Simulation summary

At the HSE03 level, a sheet of chromium phosphorus tetrasulfide (CrPS4) (C2/m) (1-layer-thick film) shows a total magnetic moment per atom of 0.50 μB/atom.
At the DFT-PBEsol level, AlInCu2O4(10-10) (P-3m1) (film thickness 13.3 Å) shows an electron affinity (EA) of 4.48 eV.
According to DFT (LDA), NiTiSi2(100) (Pmn21) (film thickness 3.8 Å) has a mean density of states in a window of roughly ±0.2 eV centred on E_F of 0.560 states/eV per atom.
According to DFT (LDA), Mn substituting for Ru in RuNiAl6 (P-6m2) (1 in 4) has a mean density of states in a window of roughly ±0.4 eV centred on E_F of 0.317 states/eV per atom.
According to DFT (LDA), a neutral Ga vacancy (V_Ga) (next to 1 Ga and 3 S) in a sheet of Ga2SeS (pure-element reservoirs, 36-atom supercell) (remark: doubtful: it includes the strain energy of another functional's geometry) has an energy of formation of 2.37 eV.
At the DFT (r2SCAN) level, Br replacing Se (Br_Se) in Pb4S2SeTe (R3m) (1/4 substitution) shows a substitution energy of 0.20 eV.
At the MACE-MPA-0 (machine-learned potential) level, a neutral H vacancy (V_H) in dicalcium nitride hydride (Ca2NH) (P-3m1) (pure-element reservoirs, 36-atom supercell) shows an energy of formation of 0.75 eV.
According to DFT-PBE, a neutral In vacancy (V_In) (site 1 of 2) in Al4In4ScY3N12 (P3m1) (24 atoms/cell) (remark: doubtful: the moment doesn't fit the electron count, so bands are partly filled on this k-mesh) has a net spin magnetisation per cell of 2.748 Bohr magnetons and a maximum spin magnetic moment on a single atom of 0.371 Bohr magnetons.
At the DFT (LDA) level, FeCoNi4B6 (Cm) (remark: doubtful: it includes the strain energy of another functional's geometry) shows a ΔE_f of -0.33 eV atom⁻¹.
According to DFT-PBEsol, the (101) surface of SrCu2As2 (I4/mmm) (7.7 Å film) has an E_vac − E_F of 4.69 eV.
According to DFT-PBE, a neutral In-on-Ga antisite defect (In_Ga) (site 1 of 2) in GaInAs2 (R3m) (32 atoms/cell) has a mean outward NN displacement Δr around the defect of 0.114 Å and a maximum host-atom displacement Δr_max of 0.122 Å.
According to DFT-PBEsol, a neutral Mn vacancy (V_Mn) in SnMnO4 (P2/m) (24 atoms/cell) has a mean outward NN displacement Δr around the defect of 0.227 Å and a maximum host-atom displacement Δr_max of 0.417 Å.
According to PET-OMat-S+D3(BJ) (machine-learned potential), zincblende cadmium(II) telluride(110) (film thickness 7.0 Å) has a surface energy of 0.38 J m⁻².
According to SevenNet-l3i5 (machine-learned potential), O replacing P (O_P) in GaInP2 (R-3m) (1/14 substitution) has a substitution energy of -3.09 eV.
According to hybrid DFT (HSE06), Se replacing Br (Se_Br) in VMg2Br6 (P-31m) (dopant: Se, 16.7%) (remark: doubtful) has a calculated largest spacing between adjacent energy levels near the Fermi level of 1.653 eV.
According to DFT (LDA), a sheet of Mo2Se3Te has a calculated band gap of 1.48 eV.
At the DFT-PBE level, cristobalite silicon(IV) oxide(101) (P41212) (film thickness 8.0 Å) shows an E_vac − E_VBM of 8.57 eV. In the lab, SiO2 (amorphous) shows an ionisation energy of 9.4 eV.
According to MACE-MPA-0 (machine-learned potential), Cu2ZnCdMg2O6 (Cm) has a ΔE_f of -1.51 eV atom⁻¹.
According to DFT (r2SCAN), a sheet of SbInSeTe2 (remark: doubtful) has an E_vac − E_VBM of 4.94 eV.
According to DFT-PBE, TiZrGe2Si2 (C2) has a mean density of states in a window of roughly ±0.4 eV centred on E_F of 0.364 states/eV per atom.
At the DFT (LDA) level, W2NbTa(001) (C2/c) (film thickness 6.9 Å) shows an E_vac − E_F of 4.60 eV.
According to WC, Zn5MgO6 (P3m1) has a calculated largest spacing between adjacent energy levels near the Fermi level of 0.941 eV and a calculated HOMO-LUMO gap of 0.941 eV.
According to PBE0@PBE, P replacing N (P_N) (site 3 of 4) in InAlN2 (Cm) (1/16 substitution) has a calculated largest spacing between adjacent energy levels near the Fermi level of 1.715 eV and a calculated HOMO-LUMO gap of 1.715 eV. When Al0.5In0.5N (alloy, wurtzite, P63mc) is measured, the optical gap is 2.56 eV (film, sputtered on sapphire, degenerate n-type 10^20-10^21 cm-3, Burstein-Moss shifted).
According to AM05, a sheet of PbZn2GeO4 has a calculated band gap of 2.00 eV.
According to DFT-PBE, AlCu (P4/mmm) has a ΔE_f of -0.15 eV atom⁻¹. In experiments on AlCu (η2, C2/m), the formation enthalpy is -39.9 kJ/mol.
At the MACE-MPA-0 (machine-learned potential) level, zinc tin trioxide (ZnSnO3) (R32) shows an elastic stiffness coefficient c44 of 46.29 GPa, a Poisson's ratio ν_H in the Hill approximation of 0.357, a longitudinal sound velocity v_l (polycrystalline) of 5.859 km/s, a speed of sound (shear waves, polycrystal) of 2.766 km/s and a θ_D^el of 406.6 K.
At the HSE06@PBE level, a sheet of diantimony trisulfide (Sb2S3) (C2/m) (1-layer-thick film) shows a calculated band gap of 1.98 eV. As measured, bulk Sb2S3 (antimonite, Pnma) has a band gap of 1.7 eV.
According to PW91, Al3Ru2Co (P-3m1) (remark: doubtful: it includes the strain energy of another functional's geometry) has a ΔH_mix relative to RuAl (Pm-3m) and CoAl (Pm-3m) of -4.815 meV atom⁻¹.
At the RPBE level, Cd3Nb(111) (Pm-3m) (film thickness 12.2 Å) shows a mean density of states in a window of roughly ±0.2 eV centred on E_F of 1.060 states/eV per atom.
According to DFT (r2SCAN), Sn replacing Al (Sn_Al) (next to 9 Al and 3 Mo) in Al10MoNb (R-3) (1/40 substitution) has a substitution energy of 1.16 eV.
At the DFT-PBE level, CaGe(001) (Cmcm) (film thickness 15.7 Å) shows an E_vac − E_F of 3.29 eV.
At the DFT-PBEsol level, HfAl2O5 (Cmcm) shows an average volume per atom of 11.0 A^3/atom.